Simulation summary

With RPBE, we obtain for B diffusing interstitially in hexagonal Co (space group P6<sub>3</sub>/mmc) (ferromagnetic, at the highest saddle for diffusion within the (001) plane, B next to 6 Co) a minimum B-Co distance of 1.79 angstrom, a separation of the boron atom from the closest ideal B-neighboring cobalt lattice site of 1.25 angstrom and a jump length of B of 2.52 angstrom.